Formula	Space group	Case	Theory	Remark	Result
wurtzite aluminum nitride	P6$_{3}$mc, hexagonal	O$_{\mathrm{N}}$-Ti$_{\mathrm{Al}}$ pair, charge 0, spin 1, about Cs symmetry, nucleus: N with 3 Al at 1.85 to 1.86 Å and 1 Ti at 2.14 Å, 2.14 Å from the atom with the most spin	DD-PBE0 on HSE06 geometries	-	a$_{iso}$(¹⁴N) -2.41 MHz; axial part b of the ¹⁴N hyperfine interaction (A∥ = a$_{iso}$ + 2b) 0.37 MHz; C$_{Q}$(¹⁴N) -0.30 MHz; Voronoi spin population of the atom 0.036 electrons
BN	F-43m	Si on B's site next to interstitial H, charge +1, spin 1/2, about C3v symmetry, nucleus: N with 4 B at 1.53 to 1.57 Å, 3.13 Å from the atom with the most spin, mean of 3 alike	r²SCAN on HSE06 geometries	this charge is never the stable one; in a test radical the isotropic part was over 25% off the all-electron value	a$_{iso}$(¹⁴N) 6.30 MHz; axial part b of the ¹⁴N hyperfine interaction (A∥ = a$_{iso}$ + 2b) 0.63 MHz